When CsAuF6 (space group R-3m) is calculated with r²SCAN, the formation energy is -1.7 eV/atom.

When BeZn3Te2S2 (space group Cmm2) is calculated with r²SCAN, the formation energy is -0.7 eV/atom.

When rhombohedral silver fulminate (AgNCO) is calculated with GAM (remark: doubtful: it includes the strain energy of another functional's geometry), the formation energy is 0.3 eV/atom.

We ran PET-OMAD-S (machine-learned potential) on YPd2Ga (space group Pnma) and found that its formation energy is -0.9 eV/atom.

We ran LDA on a freestanding sheet of NbSn3S8 (space group P2/m) (1 layer) (remark: doubtful: it includes the strain energy of another functional's geometry) and found that its formation energy is -0.6 eV/atom.

We ran SevenNet-l3i5 (machine-learned potential) on Sr2Ni2Sn2N (space group C2/m) and found that its formation energy is -0.5 eV/atom.

We ran r2SCAN+rVV10 on TiSn2S6 (space group R-3) (remark: doubtful: it includes the strain energy of another functional's geometry) and found that its formation energy is -0.8 eV/atom.

When Ti8Si (space group I4/mmm) is calculated with r²SCAN, the formation energy is -0.2 eV/atom.

We ran GGA-PBEsol on MgAl2B6 (space group P6/mmm) and found that its formation energy is -0.1 eV/atom.

When YAu5 (space group F-43m) is calculated with r2SCAN+SOC, the formation energy is -0.5 eV/atom.

When InAl3As2Sb2 (space group R3m) is calculated with GGA-PBEsol, the formation energy is -0.2 eV/atom.

When NbWS2Se2 (space group C2/m) is calculated with rVV10, the formation energy is -0.8 eV/atom.

When Ti8Mn2Co3Rh3 (space group I4/mmm) is calculated with r²SCAN (remark: doubtful: it includes the strain energy of another functional's geometry), the formation energy is -0.5 eV/atom.

When ZrSn3Te4S4 (space group P2/m) is calculated with HSE06+D3(BJ) (remark: doubtful: it includes the strain energy of another functional's geometry), the formation energy is -0.6 eV/atom.

We ran HSE on RuCu6Ni2 (space group Immm) (remark: doubtful) and found that its formation energy is 0.1 eV/atom.

When Zr2TaNb2VN2 (space group I4mm) is calculated with GGA-PBEsol, the formation energy is -0.9 eV/atom.

We ran r2SCAN+D4 on AlB3N4 (space group R3m) (remark: doubtful: it includes the strain energy of another functional's geometry) and found that its formation energy is -1.2 eV/atom.

When LiBa2AgP2 (space group P-6m2) is calculated with SevenNet-0+D3(BJ) (machine-learned potential), the formation energy is -0.9 eV/atom.

When NbW4Mo (space group Cmm2) is calculated with HSE (remark: doubtful: it includes the strain energy of another functional's geometry), the formation energy is 0.0 eV/atom.

We ran SCAN+rVV10 on LaYTe2O2 (space group Aea2) (remark: doubtful: it includes the strain energy of another functional's geometry) and found that its formation energy is -2.6 eV/atom.

When KBiO2 (space group C2/c) is calculated with GGA-PBEsol, the formation energy is -1.4 eV/atom.

We ran HSE on LaNiAl4Ge2 (space group R-3m) (remark: doubtful: it includes the strain energy of another functional's geometry) and found that its formation energy is -0.6 eV/atom.

We ran BEEF-vdW on KCNSe (space group P21/c) (remark: doubtful: it includes the strain energy of another functional's geometry) and found that its formation energy is -0.4 eV/atom.

We ran r2SCAN+D3(BJ)-ATM on Ba4MgZn3Ge4 (space group Imm2) (remark: doubtful: it includes the strain energy of another functional's geometry) and found that its formation energy is -0.6 eV/atom.